DFT results

Compound, Case, Functional, Remark, Ionization energy without geometry relaxation [eV], Adiabatic ionisation energy [eV], Adiabatic electron affinity (EA_a) [eV]
gaseous InBrI, name: bromoiodoindium, PBE0-D3(BJ)//ωB97X-D3(BJ), not checked against measurements, 8.36, 7.61, 3.20